Simulation summary

At the r²SCAN level, Ru2Rh4InGa5 (I4/mmm) shows an E$_{form}$ of -0.57 eV atom⁻¹.
At the DFT-LDA level, Zn$_3$PbSe$_3$Te (R3m, No. 160) shows an E$_{form}$ of -0.46 eV atom⁻¹.
According to rev-vdW-DF2, AuCuBr6 (R-3) has an E$_{form}$ of -0.36 eV atom⁻¹.
According to HSE, NaGeSb (P6$_3$mc, No. 186) has an E$_{form}$ of -0.22 eV atom⁻¹.
According to SevenNet-0 (machine-learned potential), AlCu$_2$Ti (F-43m, No. 216) has an E$_{form}$ of -0.14 eV atom⁻¹.
At the r²SCAN+SOC level, AlInZnSeTe$_3$ (P1, No. 1) shows an E$_{form}$ of -0.61 eV atom⁻¹.
According to DFT-LDA, CGeSi$_4$ (Imm2, No. 44) has an E$_{form}$ of 0.25 eV atom⁻¹.
According to r²SCAN, Ga$_3$AlP$_3$As (Pm, No. 6) has an E$_{form}$ of -0.54 eV atom⁻¹.
According to SG4, Nb$_3$Ti$_3$C$_4$N$_2$ (P4mm, No. 99) has an E$_{form}$ of -1.04 eV atom⁻¹.
According to r²SCAN-L, PdTiZr (P4/nmm, No. 129) has an E$_{form}$ of -0.42 eV atom⁻¹.
According to GGA-PBEsol, Al$_4$NbSc (F-43m, No. 216) has an E$_{form}$ of -0.41 eV atom⁻¹.
According to r²SCAN, Cd2Mg5Te7 (R3m) has an E$_{form}$ of -0.92 eV atom⁻¹.
According to r²SCAN, HgK$_2$Br$_2$Cl$_2$ (C2/m, No. 12) has an E$_{form}$ of -1.54 eV atom⁻¹.
At the OFR2 level, NbAlSr$_2$O$_6$ (P4/mmm, No. 123) (remark: doubtful: it includes the strain energy of another functional's geometry) shows an E$_{form}$ of -3.08 eV atom⁻¹.
At the DFT-LDA level, CuBaP (P6$_3$/mmc, No. 194) shows an E$_{form}$ of -0.79 eV atom⁻¹.
At the r²SCAN level, WCo3Al2 (P4/mmm) shows an E$_{form}$ of -0.30 eV atom⁻¹.
At the PET-OMat-S (machine-learned potential) level, MgGeAs$_2$ (I-42d, No. 122) shows an E$_{form}$ of -0.26 eV atom⁻¹.
At the DFT-LDA level, Cu$_4$Ni (I4/m, No. 87) shows an E$_{form}$ of 0.01 eV atom⁻¹.
At the PET-OMAD-S (machine-learned potential) level, InZnPS (R3m, No. 160) shows an E$_{form}$ of -0.45 eV atom⁻¹.
According to SOGGA, V$_5$Si (Cmmm, No. 65) has an E$_{form}$ of -0.30 eV atom⁻¹.
At the MACE-MPA-0 (machine-learned potential) level, Sn$_3$CdSr$_2$ (Cm, No. 8) shows an E$_{form}$ of -0.50 eV atom⁻¹.
According to MS-PBEl, SrAg2GeSi (I4mm) (remark: doubtful: it includes the strain energy of another functional's geometry) has an E$_{form}$ of -0.32 eV atom⁻¹.
According to HSE, Sc4PAsBiSb (P2/m) has an E$_{form}$ of -1.30 eV atom⁻¹.
At the MACE-MPA-0 (machine-learned potential) level, Ru$_2$W (P-1, No. 2) (remark: doubtful) shows an E$_{form}$ of 0.14 eV atom⁻¹.
At the GGA-PBEsol level, AlGa$_2$B$_2$Sb$_5$ (Cm, No. 8) shows an E$_{form}$ of 0.18 eV atom⁻¹.
According to r²SCAN+rVV10, ZrHfCo$_2$Mn$_2$Si$_4$ (C222, No. 21) has an E$_{form}$ of -0.56 eV atom⁻¹.
At the mBEEF level, InNbZr (I4mm, No. 107) shows an E$_{form}$ of -0.11 eV atom⁻¹.
At the MS1 level, AlTaTi$_2$C$_2$ (P6$_3$mc, No. 186) shows an E$_{form}$ of -0.76 eV atom⁻¹.
According to RPA@r²SCAN, Ir2RhPt (Pmm2) has an E$_{form}$ of -0.01 eV atom⁻¹.
At the revTPSS level, CdO (Fm-3m) shows an E$_{form}$ of -1.05 eV atom⁻¹. When it is measured, the formation enthalpy is -61.7 kcal/mol (monteponite, 298 K).
At the r²SCAN level, InAuSc$_2$ (P4/mmm, No. 123) shows an E$_{form}$ of -0.71 eV atom⁻¹.
At the DFT-LDA level, Cu$_2$SiSe$_2$Te (Imm2, No. 44) (remark: doubtful: it includes the strain energy of another functional's geometry) shows an E$_{form}$ of -0.19 eV atom⁻¹.